First-principles data

A C atom (in C8H10O2Ru; bonded to 3 C and Ru; one of 2 alike) of the adsorbed product of the step Ru(dmbd)(CO)3 → Ru(dmbd)(CO)2* + CO* (dmbd = 2,3-dimethylbutadiene) on clean Ta(110) surface (coverage = 0.81/nm2) was studied in r2SCAN on r2SCAN+rVV10 geometries (remark: the product may have lower forms), where its Bader charge on C in the ground state equals -0.11 e.